DFT results

[PET-MAD (a learned potential)] Σ17(410) copper grain boundary with oxygen segregated to interstitial site 1: segregation energy normalized by the number of defects = -1.03 eV, grain boundary formation energy = 0.331 J/m2, grain-boundary free volume = 0.580 angstrom
[PET-MAD (a learned potential)] Σ3 twist (110) molybdenum grain boundary with a pair of C impurity atoms occupying interstices 1 and 2: segregation energy normalized by the number of defects = -1.18 eV, grain-boundary free volume = 0.427 angstrom